DFT results

Q: What does PBEsol+D3 give for Ge_Si^{0} in Ge2SiN4 (I-42d) (28 atoms per supercell, pure elements as reference) (remark: doubtful: it includes the strain energy of another functional's geometry)?
A: The E_form is 2.51 eV.

Q: What does PET-MAD-S 1.6 (machine-learned potential) give for F_i^{0} in YSc2N3 (P2/m) (24 atoms per supercell, pure elements as reference)?
A: The E_form is -1.39 eV.

Q: What does DFT (PBEsol) give for O_i^{0} in hexagonal rhenium diboride (supercell size: 54 atoms, chemical potential limit: Re-rich)?
A: The E_form is 2.88 eV.

Task: estimate the DFT (PBE) result for a neutral Zn-on-Ge antisite in ZnGeP2 (P-4m2) (32-atom cell, from the pure elements) (remark: doubtful: it includes the strain energy of another functional's geometry).
Answer: E_form 0.64 eV

Q: What does DFT (PBEsol) give for V_O^{0} (next to 1 Ti) in HfGeZrTiO8 (C2) (24 atoms per supercell, pure elements as reference) (remark: doubtful: it relaxed to a cell whose proportions differ from the given one's by over 8%)?
A: The E_form is 5.89 eV.

Task: estimate the DFT (PBE) result for Cr_Mo^{0} (site 1 of 2) in Mo3CrN4 (P-6m2) (32 atoms per supercell, pure elements as reference) (remark: doubtful).
Answer: E_form -0.06 eV

Q: What does DFT (PBEsol) give for V_N^{0} (site 1 of 3) in Ga2AlN3 (Cmc2_1) (24 atoms per supercell, pure elements as reference)?
A: The E_form is 4.15 eV.

Q: What does DFT (PBEsol) give for V_Ni^{0} in Na2NiO2 (Immm) (35 atoms per supercell, pure elements as reference)?
A: The E_form is 2.38 eV.

Task: estimate the DFT (PBE) result for a neutral Hf vacancy in Hf2N2O (I4/mmm) (25-atom cell, from the pure elements) (remark: doubtful: it includes the strain energy of another functional's geometry).
Answer: E_form 13.36 eV

Q: What does PET-OMat-S (machine-learned potential) give for V_As^{0} in Al2PAs (R3m) (28 atoms per supercell, pure elements as reference)?
A: The E_form is 3.43 eV.

Q: What does DFT-LDA give for V_B^{0} in AlBNP (P3m1) (36 atoms per supercell, pure elements as reference) (remark: doubtful: it includes the strain energy of another functional's geometry)?
A: The E_form is 3.44 eV.

Task: estimate the r²SCAN+SOC result for V_Nb^{0} in HfNbN2 (Pmma) (32 atoms per supercell, pure elements as reference) (remark: doubtful: it includes the strain energy of another functional's geometry).
Answer: E_form 1.75 eV

Q: What does PET-OMat-S+D3(BJ) (machine-learned potential) give for a neutral Te vacancy (site 3 of 6) in Bi2SbTe3 (P3m1) (36-atom cell, from the pure elements)?
A: The E_form is 1.55 eV.

Task: estimate the MACE-MPA-0+D3(BJ) (machine-learned potential) result for V_O^{0} (site 1 of 3) in Hf3TiO8 (C222) (36 atoms per supercell, pure elements as reference).
Answer: E_form 5.84 eV

Task: estimate the MACE-MPA-0+D3(BJ) (machine-learned potential) result for V_O^{0} in rutile (titania) (supercell size: 24 atoms, chemical potential limit: O-rich).
Answer: E_form 4.93 eV

Task: estimate the AM05 result for V_W^{0} (site 2 of 7) in TaW7N8 (Pm) (32 atoms per supercell, pure elements as reference) (remark: doubtful: it includes the strain energy of another functional's geometry).
Answer: E_form -1.84 eV

Task: estimate the rev-vdW-DF2 result for a neutral Ni vacancy in WNi (P4/mmm) (32-atom cell, W-rich) (remark: doubtful: it includes the strain energy of another functional's geometry).
Answer: E_form 2.45 eV

Q: What does DFT (PBE) give for V_Ru^{0} in RuGa3 (P4_2/mnm) (supercell size: 32 atoms, chemical potential limit: Ru-rich) (remark: doubtful: it includes the strain energy of another functional's geometry)?
A: The E_form is 2.32 eV.

Q: What does DFT-LDA give for Ge_i^{0} in Ge3Si (P3m1) (supercell size: 36 atoms, chemical potential limit: Ge-rich) (remark: doubtful: it includes the strain energy of another functional's geometry)?
A: The E_form is 2.70 eV.

Task: estimate the PET-OMat-S (machine-learned potential) result for a neutral Ge vacancy in Fe3Ge (Pm-3m) (32-atom cell, Fe-rich).
Answer: E_form 1.76 eV

Q: What does DFT (PBE) give for Ga_i^{0} in TiCoGa5 (P4/mmm) (28 atoms per supercell, pure elements as reference)?
A: The E_form is 2.42 eV.

Task: estimate the DFT (PBE) result for V_In^{0} (site 1 of 2) in InGaAs2 (P-4m2) (24 atoms per supercell, pure elements as reference) (remark: doubtful: it includes the strain energy of another functional's geometry).
Answer: E_form 2.39 eV

Task: estimate the DFT (PBEsol) result for V_Mn^{0} in manganese selenate (Cmcm) (36 atoms per supercell, pure elements as reference) (remark: not the ground state).
Answer: E_form 1.96 eV

Q: What does DFT (PBEsol) give for V_Al^{0} (next to 11 Al and 1 Ga) in GaAl7 (Cmmm) (supercell size: 32 atoms, chemical potential limit: Ga-rich)?
A: The E_form is 0.76 eV.

Task: estimate the DFT (PBEsol) result for a neutral Ba vacancy in BaSn3 (P63/mmc) (24-atom cell, Sn-rich).
Answer: E_form 0.74 eV

Task: estimate the DFT (PBE) result for Si_Mg^{0} in Mg4SnSiO8 (F-43m) (28 atoms per supercell, pure elements as reference).
Answer: E_form 3.94 eV

Q: What does DFT (PBE) give for Cl_Br^{0} in Na3Cl2Br (P-6m2) (24 atoms per supercell, pure elements as reference)?
A: The E_form is -0.39 eV.

Q: What does DFT (PBEsol) give for O_i^{0} in L10 NiFe (P4/mmm) (supercell size: 32 atoms, chemical potential limit: Ni-rich)?
A: The E_form is 0.39 eV.

Task: estimate the r²SCAN+D4 result for O_i^{0} in bcc gold (32 atoms per supercell, pure elements as reference) (remark: doubtful: it includes the strain energy of another functional's geometry).
Answer: E_form 1.13 eV

Task: estimate the MEAM (force field) result for a neutral Ir interstitial in fcc Ir (Fm-3m) (27-atom cell, from the pure elements).
Answer: E_form 18.35 eV

Task: estimate the PBE+D3(BJ) result for a neutral W interstitial in WMoO4 (P-6m2) (24-atom cell, from the pure elements).
Answer: E_form 7.03 eV

Q: What does PBE+D3(BJ) give for a neutral Hf vacancy in HfSeTe (P3m1) (27-atom cell, from the pure elements)?
A: The E_form is 4.73 eV.